Computed values

a parallel bilayer of WSe2 sliding from AbA BcB to AbA CaC stacking (under a vertical pressure of 0.5 GPa, sites lettered from the bottom, anions in capitals) was studied in rev-vdW-DF2 (remark: not checked against measurements), where its lattice constant (fixed at the lone layer's) equals 3.299 Å, its change in the electrostatic potential step (vacuum above minus below) equals 120.9 mV, its switchable 2D polarization (half the magnitude of the change in the vertical dipole per area) equals 0.535 pC/m, its 2D elastic constant C11 of one layer equals 124.9 N/m and its 2D elastic constant C12 of one layer equals 22.6 N/m.
Within rev-vdW-DF2, a 5-layer stack of WS2 in AbA BcB CaC BcB AbA stacking (site order: bottom to top, uppercase = anion) (remark: not checked against measurements) is found to have a lattice constant (fixed at the lone layer's) of 3.170 Å, an interlayer binding energy (per interface) of 22.55 meV/Å², an electrostatic potential step (vacuum above minus below) of 0.0 mV and an out-of-plane 2D polarization (positive upward) of 0.000 pC/m.
Within rev-vdW-DF2, a 4-layer stack of BN in Ab Ca Ac Cb stacking (site order: bottom to top, uppercase = anion) (remark: not checked against measurements) is found to have a lattice constant (fixed at the lone layer's) of 2.509 Å, an interlayer binding energy (per interface) of 21.11 meV/Å², an electrostatic potential step (vacuum above minus below) of 0.0 mV and an out-of-plane 2D polarization (positive upward) of 0.000 pC/m.